| Formula | System | Method | Carbon–niobium bond distance in the defect center [Å] | Total spin magnetic moment [Bohr magnetons] |
|---|---|---|---|---|
| monoclinic ZrO₂ | C–Nb complex (C_O–Nb_Zr), charge state -2, 4-fold coordinated O site, C1 symmetry | DFT (r2SCAN) | 2.013 | 1 |